Q: What does HSE06+D4 give for the (101) surface of CuLiS (space group P4$_{2}$/mmc, no. 131) (thickness t = 12.7 Å)?
A: The calculated E$_{gap}$ is 2.17 eV.
When CuLiS (phase not stated) is measured, the optical gap is 2.5 eV (assuming forbidden direct transition, sputtered film, optical transmission and reflection).